| crystal | space group | theory | result |
|---|---|---|---|
| Li4 O6 Os1 Tc1 | C2, monoclinic | r2SCAN | electron density-of-states effective mass 21 m_0; effective density of states in the conduction band at room temperature 2.4e+21 cm⁻³; separation between the lowest conduction band and the next one of the same spin 0.34 eV; effective mass of holes 27 m_0; density-of-states mass md* for holes 21 m_0; Nv at room temperature 2.5e+21 cm⁻³ |
| Br3 Ca3 P1 | P2_1/m, monoclinic | r2SCAN+rVV10 | electron density-of-states effective mass 0.94 m_0; effective density of states in the conduction band at room temperature 2.3e+19 cm⁻³; energy difference between the first and second conduction bands 0.57 eV; effective mass of holes 1.2 m_0; density-of-states mass md* for holes 2.1 m_0; Nv at room temperature 7.7e+19 cm⁻³ |
| C8H17N3O4 | P2_1, monoclinic | r2SCAN+rVV10 | electron density-of-states effective mass 6.7 m_0; effective density of states in the conduction band at room temperature 4.4e+20 cm⁻³; energy difference between the first and second conduction bands 0.05 eV; effective mass of holes 4.9 m_0; density-of-states mass md* for holes 4.1 m_0; Nv at room temperature 2.1e+20 cm⁻³ |
| Li2 Na1 O4 Tc1 | I-42m, tetragonal | r2SCAN | electron density-of-states effective mass 9.3 m_0; effective density of states in the conduction band at room temperature 7.1e+20 cm⁻³; separation between the lowest conduction band and the next one of the same spin 0.08 eV; effective mass of holes 7.7 m_0; density-of-states mass md* for holes 8.6 m_0; Nv at room temperature 6.3e+20 cm⁻³ |